When an O atom (bonded to 3 In and 1 Ga at 1.92 to 2.27 Å) in low-density a-InGaZnO$_4$ model with ρ = 5.53 g·cm⁻³ (non-defective cell, melt-quench realization 3) is calculated with r²SCAN (remark: such values missed their lab check; a learned potential made the glass), the ¹⁷O quadrupole coupling C_Q (eQV_zz/h) is 1.43 MHz and the η (EFG) is 0.42.